r2SCAN run on shandite Rh3Tl2S2, r2SCAN-relaxed structure finished: a-axis ρ₀λ figure of merit in the constant-mean-free-path approximation = 20.3 ×10⁻¹⁶ Ω m², (ρ₀λ)_c, constant mean free path = 17.5 ×10⁻¹⁶ Ω m², ratio λ/⟨σ⟩ of mean free path to direction-averaged conductivity (constant λ) = 19.3 ×10⁻¹⁶ Ω m²
r2SCAN with spin–orbit coupling run on Pd2B (Pnnm) (remark: not checked against measurements) finished: a-axis ρ₀λ figure of merit in the constant-mean-free-path approximation = 13.1 ×10⁻¹⁶ Ω m², (ρ₀λ)_b, constant mean free path = 7.81 ×10⁻¹⁶ Ω m², (ρ₀λ)_c, constant mean free path = 22.3 ×10⁻¹⁶ Ω m², product of bulk resistivity and electron mean free path, averaged over current directions, with constant mean free path = 12.0 ×10⁻¹⁶ Ω m²
r2SCAN run on Lu2Pt (Pnma), r2SCAN structure, axes b < a < c finished: a-axis ρ₀λ figure of merit in the constant-mean-free-path approximation = 41.2 ×10⁻¹⁶ Ω m², (ρ₀λ)_b, constant mean free path = 15.2 ×10⁻¹⁶ Ω m², (ρ₀λ)_c, constant mean free path = 22.6 ×10⁻¹⁶ Ω m², ratio λ/⟨σ⟩ of mean free path to direction-averaged conductivity (constant λ) = 22.3 ×10⁻¹⁶ Ω m²
HSE06 run on niobium tetratelluride (P4/mcc), r2SCAN-relaxed structure (remark: without dispersion, so weakly bound layers or chains may lie too far apart) finished: a-axis ρ₀λ figure of merit in the constant-mean-free-path approximation = 78.6 ×10⁻¹⁶ Ω m², (ρ₀λ)_c, constant mean free path = 22.3 ×10⁻¹⁶ Ω m², ratio λ/⟨σ⟩ of mean free path to direction-averaged conductivity (constant λ) = 42.7 ×10⁻¹⁶ Ω m²
TASK run on TaMoN (P4/nmm) (remark: not checked against measurements; the lattice has imaginary phonons at 295 K in one or more functionals) finished: a-axis ρ₀λ figure of merit in the constant-mean-free-path approximation = 9.27 ×10⁻¹⁶ Ω m², (ρ₀λ)_c, constant mean free path = 83.5 ×10⁻¹⁶ Ω m², product of bulk resistivity and electron mean free path, averaged over current directions, with constant mean free path = 13.2 ×10⁻¹⁶ Ω m²
r2SCAN run on epsilon-AuSn2, crystal structure from r²SCAN, cell edges a, b, c in order of increasing length finished: a-axis ρ₀λ figure of merit in the constant-mean-free-path approximation = 22.9 ×10⁻¹⁶ Ω m², (ρ₀λ)_b, constant mean free path = 24.1 ×10⁻¹⁶ Ω m², (ρ₀λ)_c, constant mean free path = 34.8 ×10⁻¹⁶ Ω m², ratio λ/⟨σ⟩ of mean free path to direction-averaged conductivity (constant λ) = 26.3 ×10⁻¹⁶ Ω m²
HSE06 run on BaSi (Cmcm), r2SCAN structure, axes c < a < b finished: a-axis ρ₀λ figure of merit in the constant-mean-free-path approximation = 116 ×10⁻¹⁶ Ω m², (ρ₀λ)_b, constant mean free path = 169 ×10⁻¹⁶ Ω m², (ρ₀λ)_c, constant mean free path = 48.9 ×10⁻¹⁶ Ω m², ratio λ/⟨σ⟩ of mean free path to direction-averaged conductivity (constant λ) = 85.8 ×10⁻¹⁶ Ω m²
HSE06 run on Na2Tl (C2221), r2SCAN structure, axes a < c < b (remark: its Fermi surface is small, so slight doping could change this greatly) finished: a-axis ρ₀λ figure of merit in the constant-mean-free-path approximation = 154 ×10⁻¹⁶ Ω m², (ρ₀λ)_b, constant mean free path = 207 ×10⁻¹⁶ Ω m², (ρ₀λ)_c, constant mean free path = 167 ×10⁻¹⁶ Ω m², ratio λ/⟨σ⟩ of mean free path to direction-averaged conductivity (constant λ) = 173 ×10⁻¹⁶ Ω m²
HSE06 run on Nb5Pd4As4 (I4/m), r2SCAN-relaxed structure finished: a-axis ρ₀λ figure of merit in the constant-mean-free-path approximation = 30.9 ×10⁻¹⁶ Ω m², (ρ₀λ)_c, constant mean free path = 19.7 ×10⁻¹⁶ Ω m², ratio λ/⟨σ⟩ of mean free path to direction-averaged conductivity (constant λ) = 26.0 ×10⁻¹⁶ Ω m²
LAK run on PtHg (P4/mmm), r2SCAN-relaxed structure finished: a-axis ρ₀λ figure of merit in the constant-mean-free-path approximation = 15.0 ×10⁻¹⁶ Ω m², (ρ₀λ)_c, constant mean free path = 8.89 ×10⁻¹⁶ Ω m², ratio λ/⟨σ⟩ of mean free path to direction-averaged conductivity (constant λ) = 12.2 ×10⁻¹⁶ Ω m²
r2SCAN run on T2-phase Ta5GeB2, r2SCAN-relaxed structure finished: a-axis ρ₀λ figure of merit in the constant-mean-free-path approximation = 18.2 ×10⁻¹⁶ Ω m², (ρ₀λ)_c, constant mean free path = 21.6 ×10⁻¹⁶ Ω m², ratio λ/⟨σ⟩ of mean free path to direction-averaged conductivity (constant λ) = 19.2 ×10⁻¹⁶ Ω m²
HSE06 run on C49 zirconium disilicide, r²SCAN geometry, c < a < b setting finished: a-axis ρ₀λ figure of merit in the constant-mean-free-path approximation = 22.0 ×10⁻¹⁶ Ω m², (ρ₀λ)_b, constant mean free path = 41.8 ×10⁻¹⁶ Ω m², (ρ₀λ)_c, constant mean free path = 18.3 ×10⁻¹⁶ Ω m², ratio λ/⟨σ⟩ of mean free path to direction-averaged conductivity (constant λ) = 24.2 ×10⁻¹⁶ Ω m²
LAK run on L12 LiAu3, r2SCAN-relaxed structure finished: ρ₀λ figure of merit in the constant-mean-free-path approximation = 11.2 ×10⁻¹⁶ Ω m²
HSE06 run on SrNi2P4 (Fddd), r2SCAN structure, axes a < b < c finished: a-axis ρ₀λ figure of merit in the constant-mean-free-path approximation = 29.9 ×10⁻¹⁶ Ω m², (ρ₀λ)_b, constant mean free path = 20.8 ×10⁻¹⁶ Ω m², (ρ₀λ)_c, constant mean free path = 39.5 ×10⁻¹⁶ Ω m², ratio λ/⟨σ⟩ of mean free path to direction-averaged conductivity (constant λ) = 28.1 ×10⁻¹⁶ Ω m²
LAK run on CsHgBr3 (Pm-3m), r2SCAN structure (remark: without dispersion, so weakly bound layers or chains may lie too far apart; its Fermi surface is small, so slight doping could change this greatly) finished: ρ₀λ figure of merit in the constant-mean-free-path approximation = 230 ×10⁻¹⁶ Ω m²
r2SCAN with spin–orbit coupling run on Y3Ge4 (Cmcm), crystal structure from r²SCAN, cell edges a, b, c in order of increasing length finished: a-axis ρ₀λ figure of merit in the constant-mean-free-path approximation = 24.6 ×10⁻¹⁶ Ω m², (ρ₀λ)_b, constant mean free path = 39.6 ×10⁻¹⁶ Ω m², (ρ₀λ)_c, constant mean free path = 27.3 ×10⁻¹⁶ Ω m², ratio λ/⟨σ⟩ of mean free path to direction-averaged conductivity (constant λ) = 29.3 ×10⁻¹⁶ Ω m²